DFT results

HfZr2Rh6Ga3 (space group Immm, No. 71)
functional: DFT-r2SCAN
mean separation ⟨d⟩ between zirconium and its 12 closest neighbors: 2.819 Å

Ba2HfZrAu4Ga4 (space group Imm2)
functional: DFT-r2SCAN
mean separation ⟨d⟩ between zirconium and its 12 closest neighbors: 2.974 Å